First-principles data

Q: What does SevenNet-0 (machine-learned potential) give for rhombohedral ordered Mg<sub>0.8</sub>Zn<sub>0.2</sub>O (#166) (remark: without LO-TO splitting)?
A: The highest phonon wavenumber at q = 0 (without LO–TO splitting) is 590 cm^-1.